First-principles data

r2SCAN with semicore states predicts that an O atom (bonded to 1 In and 2 Ga at 1.84 to 2.24 Å) in a-InGaZnO4 cooled at a rate of 3 × 10¹² K/s (quenched sample no. 3, free of defects) (remark: such values missed their lab check; a learned potential made the glass) has a ¹⁷O quadrupolar coupling constant C_Q of 4.19 MHz.